Relaxed structures from a DFT study of the etch step *Zn + *OH + HF(g) + HF(g) → *Zn-F + HF(g) + H2O(g) (HF turning OH into H2O, with a second HF as the proton's relay) on hydroxylated wurtzite ZnO(10-10), with 3.0 terminal OH, 3.0 bridging OH and 3.0 H2O per nm²

They can include metastable forms, forms that only their symmetry keeps from distorting, and reference structures, such as a clean host or a free molecule. Many lattices were held, and may come from another functional. Learned potentials proposed many of the starting structures, and made any amorphous part.

A slab (2 F, 34 H, 80 O and 64 Zn atoms), relaxed in r2SCAN+rVV10 with the first 88 atoms held:
180
Lattice="12.9027 0 0 0 10.3924 0 0 0 27.5" pbc="T T F"
H 1.854 4.167 6.003
H 8.318 4.17 6.008
H 1.847 9.373 6
H 8.319 9.37 6.008
H 6.069 4.037 6.57
H 12.515 4.037 6.569
H 6.075 9.238 6.571
H 12.517 9.236 6.568
O 1.286 4.003 6.761
O 5.088 4.026 6.765
O 7.744 4.007 6.762
O 11.533 4.026 6.764
O 1.282 9.206 6.76
O 5.092 9.226 6.764
O 7.747 9.205 6.763
O 11.533 9.224 6.76
H 4.942 3.122 7.176
H 11.389 3.121 7.174
H 4.946 8.321 7.171
H 11.388 8.32 7.169
H 1.544 2.453 7.562
H 7.999 2.456 7.565
H 1.546 7.647 7.561
H 8.002 7.651 7.565
O 4.84 1.925 8.349
O 11.291 1.925 8.347
Zn 1.596 5.087 8.326
Zn 8.048 5.091 8.327
O 4.841 7.121 8.347
O 11.292 7.121 8.347
Zn 1.595 10.286 8.326
Zn 8.048 10.287 8.33
Zn 4.858 0.016 8.387
Zn 11.307 0.016 8.384
O 1.598 1.899 8.387
O 8.049 1.902 8.389
Zn 4.857 5.212 8.388
Zn 11.308 5.212 8.388
O 1.599 7.095 8.386
O 8.051 7.097 8.39
Zn 3.285 2.573 9.286
Zn 6.37 2.577 9.334
Zn 9.738 2.574 9.289
Zn 12.822 2.575 9.333
O 3.223 4.545 9.29
O 9.675 4.546 9.292
Zn 3.287 7.769 9.285
Zn 6.372 7.772 9.333
Zn 9.739 7.77 9.288
Zn 12.823 7.772 9.332
O 3.223 9.742 9.289
O 9.676 9.742 9.292
O 0.008 4.541 9.365
O 6.46 4.542 9.366
O 0.007 9.737 9.365
O 6.46 9.737 9.367
O 3.217 1.942 11.145
O 9.669 1.943 11.146
O 3.217 7.139 11.144
O 9.669 7.139 11.147
O 0 1.941 11.18
O 6.451 1.942 11.181
Zn 0.002 5.164 11.217
Zn 3.221 5.161 11.169
Zn 6.453 5.164 11.218
Zn 9.673 5.161 11.171
O 0 7.138 11.18
O 6.451 7.138 11.181
Zn 0.001 10.359 11.217
Zn 3.221 10.357 11.169
Zn 6.452 10.36 11.218
Zn 9.673 10.357 11.171
Zn 1.617 2.58 12.08
Zn 4.825 2.575 12.082
Zn 8.068 2.58 12.08
Zn 11.278 2.576 12.082
O 1.624 4.546 12.136
O 4.824 4.545 12.131
O 8.075 4.546 12.136
O 11.277 4.545 12.132
Zn 1.617 7.776 12.079
Zn 4.826 7.771 12.081
Zn 8.068 7.777 12.08
Zn 11.279 7.772 12.082
O 1.623 9.742 12.136
O 4.824 9.74 12.131
O 8.075 9.743 12.136
O 11.276 9.74 12.132
Zn 8.065 0.002 13.986
O 1.602 1.961 13.954
O 4.838 1.962 13.958
O 8.074 1.974 13.964
O 11.302 1.959 13.964
Zn 1.619 5.181 13.99
Zn 4.849 5.18 13.986
Zn 8.07 5.186 13.988
Zn 11.301 5.185 13.983
O 1.593 7.152 13.96
O 4.84 7.154 13.955
O 8.062 7.156 13.958
O 11.298 7.157 13.969
Zn 1.623 10.384 13.992
Zn 4.84 10.381 13.986
Zn 11.311 10.376 13.989
Zn 0.008 2.55 14.948
Zn 3.212 2.57 14.912
Zn 6.451 2.579 14.907
Zn 9.694 2.571 14.92
O 0 4.54 14.93
O 3.231 4.547 14.898
O 6.466 4.559 14.929
O 9.687 4.553 14.92
Zn 0.003 7.772 14.942
Zn 3.216 7.779 14.886
Zn 6.448 7.773 14.91
Zn 9.674 7.788 14.89
O 0.018 9.746 14.931
O 3.23 9.751 14.915
O 6.46 9.75 14.913
O 9.678 9.759 14.901
Zn 9.753 0.022 16.74
Zn 3.323 5.174 16.747
Zn 9.655 5.207 16.737
O 3.208 7.141 16.727
O 0.014 1.956 16.823
O 3.192 1.96 16.759
O 6.446 1.961 16.776
O 9.702 1.999 16.791
Zn 0.03 5.178 16.758
Zn 6.374 5.175 16.791
O 6.44 7.146 16.782
O 12.879 7.134 16.834
O 9.657 7.15 16.751
Zn 3.302 10.39 16.773
Zn 6.379 10.381 16.771
Zn 12.876 10.374 16.8
Zn 4.812 2.609 17.72
O 1.655 4.511 17.679
O 8.064 4.506 17.729
O 11.261 4.495 17.694
Zn 4.808 7.812 17.711
Zn 11.257 7.839 17.717
O 1.633 9.672 17.705
O 4.848 9.718 17.73
O 8.075 9.713 17.673
O 11.29 9.747 17.687
Zn 8.058 2.491 17.773
O 4.844 4.523 17.752
Zn 1.632 7.687 17.8
Zn 8.041 7.725 17.756
Zn 1.603 2.499 17.906
Zn 11.348 2.456 17.899
H 1.725 5.106 18.49
H 8.09 5.084 18.545
H 1.726 10.25 18.531
H 8.076 10.283 18.501
H 11.397 4.86 18.594
H 4.826 0.512 18.913
H 4.756 5.71 18.911
H 11.014 0.368 18.974
O 2.077 1.254 19.33
O 4.676 1.411 19.335
O 8.2 1.352 19.323
O 1.977 6.548 19.312
O 4.616 6.616 19.329
O 8.295 6.611 19.323
O 10.827 1.25 19.418
H 3.682 1.381 19.528
F 12.893 3.08 19.471
H 3.637 6.616 19.545
H 9.837 1.275 19.56
H 9.832 6.95 19.622
O 10.804 7.228 19.57
H 12.672 4.112 19.829
H 11.351 6.499 19.932
H 7.558 1.491 20.025
F 12.355 5.207 20.049
H 1.304 6.499 20.001
H 7.68 6.76 20.049
H 1.514 1.429 20.091

A slab (1 F, 31 H, 79 O and 64 Zn atoms), relaxed in r2SCAN+rVV10 with the first 88 atoms held:
175
Lattice="12.9027 0 0 0 10.3924 0 0 0 27.5" pbc="T T F"
H 1.854 4.167 6.003
H 8.318 4.17 6.008
H 1.847 9.373 6
H 8.319 9.37 6.008
H 6.069 4.037 6.57
H 12.515 4.037 6.569
H 6.075 9.238 6.571
H 12.517 9.236 6.568
O 1.286 4.003 6.761
O 5.088 4.026 6.765
O 7.744 4.007 6.762
O 11.533 4.026 6.764
O 1.282 9.206 6.76
O 5.092 9.226 6.764
O 7.747 9.205 6.763
O 11.533 9.224 6.76
H 4.942 3.122 7.176
H 11.389 3.121 7.174
H 4.946 8.321 7.171
H 11.388 8.32 7.169
H 1.544 2.453 7.562
H 7.999 2.456 7.565
H 1.546 7.647 7.561
H 8.002 7.651 7.565
O 4.84 1.925 8.349
O 11.291 1.925 8.347
Zn 1.596 5.087 8.326
Zn 8.048 5.091 8.327
O 4.841 7.121 8.347
O 11.292 7.121 8.347
Zn 1.595 10.286 8.326
Zn 8.048 10.287 8.33
Zn 4.858 0.016 8.387
Zn 11.307 0.016 8.384
O 1.598 1.899 8.387
O 8.049 1.902 8.389
Zn 4.857 5.212 8.388
Zn 11.308 5.212 8.388
O 1.599 7.095 8.386
O 8.051 7.097 8.39
Zn 3.285 2.573 9.286
Zn 6.37 2.577 9.334
Zn 9.738 2.574 9.289
Zn 12.822 2.575 9.333
O 3.223 4.545 9.29
O 9.675 4.546 9.292
Zn 3.287 7.769 9.285
Zn 6.372 7.772 9.333
Zn 9.739 7.77 9.288
Zn 12.823 7.772 9.332
O 3.223 9.742 9.289
O 9.676 9.742 9.292
O 0.008 4.541 9.365
O 6.46 4.542 9.366
O 0.007 9.737 9.365
O 6.46 9.737 9.367
O 3.217 1.942 11.145
O 9.669 1.943 11.146
O 3.217 7.139 11.144
O 9.669 7.139 11.147
O 0 1.941 11.18
O 6.451 1.942 11.181
Zn 0.002 5.164 11.217
Zn 3.221 5.161 11.169
Zn 6.453 5.164 11.218
Zn 9.673 5.161 11.171
O 0 7.138 11.18
O 6.451 7.138 11.181
Zn 0.001 10.359 11.217
Zn 3.221 10.357 11.169
Zn 6.452 10.36 11.218
Zn 9.673 10.357 11.171
Zn 1.617 2.58 12.08
Zn 4.825 2.575 12.082
Zn 8.068 2.58 12.08
Zn 11.278 2.576 12.082
O 1.624 4.546 12.136
O 4.824 4.545 12.131
O 8.075 4.546 12.136
O 11.277 4.545 12.132
Zn 1.617 7.776 12.079
Zn 4.826 7.771 12.081
Zn 8.068 7.777 12.08
Zn 11.279 7.772 12.082
O 1.623 9.742 12.136
O 4.824 9.74 12.131
O 8.075 9.743 12.136
O 11.276 9.74 12.132
O 1.594 1.961 13.956
O 4.841 1.959 13.96
O 8.047 1.961 13.955
O 11.295 1.958 13.961
Zn 1.608 5.186 13.994
Zn 4.839 5.177 13.989
Zn 8.057 5.185 13.994
Zn 11.293 5.177 13.989
O 1.597 7.158 13.957
O 4.85 7.151 13.955
O 8.055 7.155 13.953
O 11.299 7.152 13.96
Zn 1.603 10.382 13.993
Zn 4.844 10.377 13.988
Zn 8.062 10.383 13.993
Zn 11.298 10.376 13.989
Zn 3.213 2.577 14.884
Zn 6.446 2.572 14.93
Zn 9.665 2.576 14.886
Zn 12.898 2.575 14.93
O 0.004 4.556 14.942
O 3.22 4.552 14.916
O 6.451 4.552 14.935
O 9.673 4.551 14.909
Zn 3.224 7.775 14.872
Zn 6.456 7.772 14.92
Zn 9.672 7.771 14.885
Zn 12.898 7.764 14.935
O 0.004 9.745 14.941
O 3.222 9.749 14.906
O 9.676 9.746 14.907
O 6.456 9.752 14.935
O 9.665 1.947 16.734
O 3.218 1.954 16.734
O 3.232 7.148 16.721
O 9.671 7.146 16.733
O 0.001 1.954 16.807
O 6.454 1.959 16.809
Zn 3.309 5.182 16.765
Zn 6.391 5.174 16.798
Zn 9.757 5.179 16.76
Zn 12.827 5.172 16.807
O 0.001 7.147 16.822
O 6.459 7.148 16.794
Zn 3.313 10.379 16.754
Zn 6.399 10.377 16.8
Zn 9.761 10.373 16.756
Zn 12.838 10.372 16.804
Zn 4.821 2.619 17.725
Zn 11.267 2.614 17.725
O 1.623 4.501 17.715
O 8.075 4.503 17.707
Zn 1.639 7.707 17.732
Zn 4.833 7.82 17.704
Zn 11.266 7.812 17.743
O 1.632 9.703 17.708
O 4.843 9.729 17.746
O 8.081 9.699 17.708
Zn 1.628 2.484 17.779
Zn 8.083 2.499 17.785
O 4.838 4.532 17.757
O 11.282 4.522 17.754
Zn 8.082 7.692 17.772
O 11.289 9.723 17.751
H 1.676 5.026 18.547
H 8.12 5.069 18.53
H 1.686 10.259 18.535
H 8.134 10.261 18.531
H 4.745 0.519 18.921
H 11.19 0.514 18.923
H 4.752 5.715 18.907
H 11.168 5.72 18.95
O 1.945 1.394 19.337
O 4.598 1.423 19.338
O 8.388 1.397 19.339
O 11.045 1.42 19.337
F 1.973 6.642 19.291
O 4.619 6.623 19.327
O 8.355 6.589 19.332
O 11.002 6.626 19.345
H 3.614 1.431 19.534
H 10.063 1.43 19.537
H 3.649 6.644 19.526
H 10.016 6.627 19.53
H 1.377 1.547 20.099
H 7.82 1.554 20.099
H 7.781 6.752 20.086
